First-principles data

(001) SrZnGa2 surface (Cmcm), 10.1 Å thin film by rev-vdW-DF2 (remark: doubtful: it includes the strain energy of another functional's geometry) => surface energy per unit area 0.96 J/m^2
Mg3Pd2AuGa3 (P-62m), neutral Ga vacancy (V_Ga), 27 atoms/cell by r2SCAN => density of states N(E) averaged over approximately EF ± 0.4 eV 0.325 states/eV per atom
Ga4PAs2Sb (P-42m), substitutional N impurity at the As site (N_As), 1 in every 8 substituted by BEEF-vdW (remark: doubtful: the k-points may have missed a band edge, or a crossing of bands) => computed E_gap (HOMO-LUMO) 0.036 eV
MgLaRu (P31m) by HISS => density of states N(E) averaged over approximately EF ± 0.4 eV 0.423 states/eV per atom
Ru2CuAl3 (P4/nmm) by SevenNet-l3i5 (machine-learned potential) => V/N 13.5 Å^3/atom
(010) Mg2Zn2Se3Te surface (Cm), 6.3 Å thin film by HISS (remark: doubtful: it includes the strain energy of another functional's geometry) => surface energy per unit area 0.45 J/m^2
CsZn2BO3Cl2 (R32), neutral Cs vacancy, 36-atom cell by r2SCAN => computed max. energy gap near EF 4.603 eV, computed E_gap (HOMO-LUMO) 0.000 eV
PtAu (Pmmn) by PBEsol => density of states N(E) averaged over approximately EF ± 0.4 eV 0.976 states/eV per atom, arithmetic mean of the Voigt and Reuss shear moduli 42.82 GPa, Hill-averaged Young's modulus 120.8 GPa, isotropic Poisson ratio (VRH) 0.410, longitudinal sound velocity vl (polycrystalline) 3.715 km/s, transverse elastic wave velocity in the polycrystal 1.450 km/s
Ca3Mg2Zn2, film, in (100) orientation,, thickness t ≈ 11 Å (ordered-cell indices), In substitution at the outermost Mg sites by r2SCAN => work function 3.50 eV
(11-20) YScCTe surface (P6_3mc), 9.2 Å thin film by PBEsol => E_vac − E_CBM 3.97 eV
(010) Pt2GeSi surface (Pmc2_1), 12.0 Å thin film by PBEsol => density of states N(E) averaged over approximately EF ± 0.2 eV 0.443 states/eV per atom
Al5InSb6 (P31m) by PBEsol => transverse elastic wave velocity in the polycrystal 2.441 km/s, Debye temperature from elastic constants 260.2 K
Zn2Al7 (P-31m), Ni substituting for Zn, 1 in 6 by rMS-RPBEl (remark: doubtful) => density of states N(E) averaged over approximately EF ± 0.4 eV 0.348 states/eV per atom
Hf4CN3 (P4/mmm) by HSE06 => density of states N(E) averaged over approximately EF ± 0.4 eV 0.227 states/eV per atom
NaCuZnSnS4 (I-4) by HSEsol => effective mass of electrons 0.22 mₑ
RhCoAl2 (Fm-3m) by PBEsol => c44 127.1 GPa, isotropic Poisson ratio (VRH) 0.285, longitudinal sound velocity vl (polycrystalline) 6.779 km/s, transverse elastic wave velocity in the polycrystal 3.715 km/s, Debye temperature from elastic constants 534.7 K